GGA-PBE run on Sb₄Se₃Te₃(010) surface (C2/m), film 4.1 angstroms in thickness (remark: doubtful: it includes the strain energy of another functional's geometry) finished: surface energy = 0.1 J/m2
PET-MAD-S 1.6 (machine-learned potential) run on Mg2SnSiN4 (I-4), (100) surface, 11.8 Å film finished: surface energy = 3.1 J/m2
GGA-PBEsol run on orthorhombic ZnGeN₂(100) surface (Pna2₁), film 5.4 angstroms in thickness finished: surface energy = 1.6 J/m2
GGA-PBEsol run on Ba₂HF₃(112̄0) surface (R3m), film 4.4 angstroms in thickness finished: surface energy = 0.4 J/m2